{"compound": "step HCOOH* → HCOO* + H* on hfac-precovered Rh(211) (1.7 hfac/nm²)", "system": "1.78 nm² cell, hfac: hexafluoroacetylacetonate", "method": "harmonic transition-state theory on r2SCAN+rVV10//rev-vdW-DF2", "remark": "the same calculation in rev-vdW-DF2 missed its lab check on clean surfaces' barriers; the layer has a lower arrangement that the search missed; the search may have missed a lower arrangement of the layer; the slab's lower magnetic state isn't used", "log₁₀ of the forward rate constant k_f (s⁻¹) at 200 °C": 9.5, "log₁₀ of the forward rate constant k_f (s⁻¹) at 300 °C": 10.1, "log₁₀ of the forward rate constant k_f (s⁻¹) at 400 °C": 10.6, "log10 of the reverse rate coefficient in s⁻¹ per surface site at 300 °C, for unit coverages of the reacting species": 2.7}
{"compound": "protolytic ligand substitution of MoI4(g) with CH3CH(CH3)OH(g) that produces Mo(CH3CH(CH3)O)I3(g) and releases HI(g)", "method": "transition-state theory with Eckart tunneling on PBE0-D3(BJ)//ωB97X-D3(BJ)", "remark": "the same calculation in ωB97M-V missed its lab check on rates", "log10 rate constant (cm3 molecule-1 s-1, 100 °C, high-P limit)": -17.4, "log10 rate constant (cm3 molecule-1 s-1, 200 °C, high-P limit)": -16.9, "log10 rate constant (cm3 molecule-1 s-1, 300 °C, high-P limit)": -16.5, "log10 rate constant (cm3 molecule-1 s-1, 400 °C, high-P limit)": -16.2}
{"compound": "In-Ga-Zn oxide (amorphous, 1:3:2 metal atomic ratio)", "system": "Zn atom (with a share of the trapped electrons; neighbours O at 1.94, 1.98 and 2.09 Å; nearest metal In at 2.59 Å; 1.91 Å from the defect) at an O vacancy (charge 0; the missing O was bonded to 2 In, 1 Ga and 1 Zn; nearest metals In at 1.8 Å, Zn at 1.9 Å, In at 2.3 Å, Zn at 3.2 Å and Ga at 3.2 Å)", "method": "r2SCAN ΔSCF", "remark": "not checked against measurements; a learned potential made the glass; includes a lasting rearrangement of the glass", "ΔE_B(Zn 2p) with respect to the pristine-film Zn average [eV]": -0.31}
{"compound": "W-doped Cu(111)/bilayer graphene coincidence interface", "system": "one solute atom per 0.66 nm², matched at 12:13 surface cells, rotated by 16.1°, graphene strained by -1.5% and -1.5%", "method": "r2SCAN+rVV10", "remark": "the same calculation in r2SCAN missed its lab check; an idealized interface, with no sites tried inside the graphene", "Rice-Wang strengthening potency per solute atom for solute remaining on graphene after fracture (negative for an embrittler) [eV]": 5.60, "solute-induced change in the work of separation per unit area (solute on the graphene fracture surface) [J m-2]": 1.36}